{"formula": "a-InGaZnO4 (low density, 5.53 g/cc)", "case": "O atom (bonded to 3 In and 1 Ga; 3.03 Å from the defect) at interstitial H (charge -1; as a hydroxyl; nearest metals Zn at 2.3 Å, In at 2.5 Å, In at 2.6 Å, In at 3.0 Å and Ga at 3.5 Å)", "xc": "DFT-r2SCAN", "remark": "not checked against measurements; a learned potential made the glass; metals trap two of the electrons, and in HSE06 such forms are almost never as stable as charge +1; includes a lasting rearrangement of the glass; without the cell's charged background, about 0.2 eV higher per unit of positive charge; with the core hole its sign may differ", "O 1s binding energy shift in the initial-state approximation, relative to the O mean in the pristine film [eV]": 0.04, "initial-state O 1s core-level binding energy shift relative to the same atom in the defect-free structure [eV]": -0.19}